DFT results

PBEsol on HSE06 geometries run on m-HfO2, defect pair of a Ca atom occupying a Hf lattice site and a Zr atom occupying a Hf lattice site, charge -1, spin 1/2, about C1 symmetry, nucleus: Hf with 7 O at 2.04 to 2.24 Å, 3.2 Å from the atom with the most spin (remark: this charge is never the stable one; the isotropic part lacks core polarization) finished: isotropic ¹⁷⁷Hf hyperfine coupling a = -5.95 MHz, axial ¹⁷⁷Hf hyperfine coupling b (A∥ = a + 2b) = -0.20 MHz